* PtGe₂ (No. 225): OFR2 density of electronic states g(E) within roughly 0.4 eV on either side of the Fermi level 0.419 states/eV per atom
* TaTiRu₂ (No. 51), 1 + 1 superlattice: HSE06 density of electronic states g(E) within roughly 0.4 eV on either side of the Fermi level 0.437 states/eV per atom
* Ga₂AlBP₃Sb (No. 156), 2 + 2 superlattice: HSE06 density of electronic states g(E) within roughly 0.4 eV on either side of the Fermi level 0.113 states/eV per atom
* BaPt₂BiSb (No. 11): LDA density of electronic states g(E) within roughly 0.4 eV on either side of the Fermi level 0.527 states/eV per atom
* LaCuAuGa₂ (No. 119): BLYP density of electronic states g(E) within roughly 0.4 eV on either side of the Fermi level 0.600 states/eV per atom
* SrCuSi2 (Cmcm): PBEsol density of electronic states g(E) within roughly 0.4 eV on either side of the Fermi level 0.347 states/eV per atom
* Ti₆AgAu (No. 200), 1 + 1 superlattice: r2SCAN density of electronic states g(E) within roughly 0.4 eV on either side of the Fermi level 1.080 states/eV per atom
* Ti₂TaNbC₃ (No. 8), 1 + 1 superlattice: MVS density of electronic states g(E) within roughly 0.4 eV on either side of the Fermi level 0.363 states/eV per atom